First-principles data

[HSE12s] Zn2Ge3O8, (100) film, about 10 Å thick (on the ordered crystal's own axes), with Cd for the outermost Zn: theoretical smallest direct gap = 3.768 eV
[r2SCAN+SOC] Mg2RhAu(110) slab (Fm-3m), 8.9 Å thick film: surface energy = 1.24 J/m2
[DFT-r2SCAN] Nb2Se (P4/nmm), 2D sheet, N = 3 layers: density of states within about 0.2 eV of the Fermi level = 0.578 states/eV per atom
[mBEEF] PbSnSe2(001) slab (P4/nmm), 12.1 Å thick film (remark: doubtful: it includes the strain energy of another functional's geometry): surface energy = 0.11 J/m2
[DFT-PBEsol] V13Cr3 (Amm2), neutral H_i center, simulation box of 32 atoms: density of states within about 0.4 eV of the Fermi level = 1.314 states/eV per atom
[DFT-r2SCAN] ThCr2Si2-type BaRu2As2(101) slab (I4/mmm), 11.8 Å thick film: surface energy = 1.32 J/m2
[r2SCAN+D3(BJ)] PdNb2S3Se3 (Cm), 2D sheet, number of layers: 1: formation energy = -0.83 eV/atom
[DFT-PBEsol] CaCoS2 (Pmmn): volume = 17.3 Å³/atom
[LDA (VWN)] Ni3Fe(0001) slab (P6_3/mmc), 8.0 Å thick film (remark: doubtful: it includes the strain energy of another functional's geometry): surface energy = 2.56 J/m2
[SCAN] LiMnCl3 (R-3) (remark: doubtful): mean electron effective mass = 3.07 m_e
[vdW-DF3-opt1] ScZrCoSi2(010) slab (C2/m), 7.7 Å thick film: theoretical band gap = 0.00 eV
[optB88-vdW] Ba3SrIr4 (Pm): density of states within about 0.4 eV of the Fermi level = 0.562 states/eV per atom
[DFT-PBEsol] CaCo2Si2 (I4/mmm): theoretical band gap = 0.00 eV
[DFT-r2SCAN] BaCoSi(100) slab (P4/nmm), 9.7 Å thick film: mean distance to the nearest neighbour = 2.517 Å, distance between the film's outermost nuclei = 8.764 Å, shortest distance between two atoms = 2.188 Å
[DFT-HSE06] Mn2Cr3GaS8 (R-3m), neutral Cr_Mn center, simulation box of 28 atoms: net spin moment of the cell = 1 μB, largest spin moment on one atom = 4.347 μB
[HISS+SOC] CsI2Br (Pnma): theoretical band gap = 3.15 eV
[DFT-HSE06] Tl2Pb2Se3 (P-1), Cd_Tl center, on 1 of 8 sublattice sites: theoretical widest gap near the Fermi level = 0.728 eV, theoretical gap between filled and empty levels = 0.000 eV
[DFT-r2SCAN] Y3CuGeS7 (P6_3), Se_S center (site 2 of 3), on 1 of 28 sublattice sites: substitution energy = 0.44 eV
[r2SCAN+rVV10] post-perovskite NaCoF3, O_F center (site 1 of 2), on 1 of 18 sublattice sites (remark: doubtful): substitution energy = 1.86 eV
[DFT-r2SCAN] LiNb4O6 (Pmmm), neutral Li_Nb center (site 3 of 3), 33-atom cell, chemical potentials of the pure elements: formation energy = 1.26 eV
[TM] In2Al3P2As3(100) slab (C2), 9.1 Å thick film: electron affinity = 3.50 eV
[DFT-HSE06] Mg2Zn3S5(100) slab (I-4m2), 3.9 Å thick film: mean distance to the nearest neighbour = 2.278 Å, distance between the film's outermost nuclei = 2.395 Å, shortest distance between two atoms = 2.248 Å
[DFT-HSE06] Bi2Sb2S3Te3, neutral Va_S center (next to 1 Bi and 2 Sb) in a sheet, simulation box of 20 atoms (remark: doubtful): theoretical widest gap near the Fermi level = 0.580 eV
[DFT-r2SCAN] Li2PdBr6 (P-31m), neutral Br-on-Li antisite, 27-atom cell, from the pure elements (remark: doubtful: it includes the strain energy of another functional's geometry): formation energy = 5.81 eV